Calculated properties

Crystal, Case, Method, Remark, "Layer-8-to-surface segregation energy, negative if favored [eV]", Segregation energy from the eighth atomic layer to the second atomic layer (a fourfold site next to two anions) (negative if favourable) [eV], Segregation energy from the eighth atomic layer to the second atomic layer (a threefold site next to one anion) (negative if favourable) [eV], "Layer-8-to-layer-4 segregation energy, negative if favored [eV]", 8th-to-6th-layer segregation energy (negative if favourable) [eV]
"clean GaAs(001)-c(4×4)β, strained by −3.0% in its plane", "neutral P atom on As's site, 1.20 nm² cell", RPBE//r²SCAN+rVV10, r2SCAN+rVV10 missed its lab check, 0.48, 0.12, 0.29, -0.08, 0.00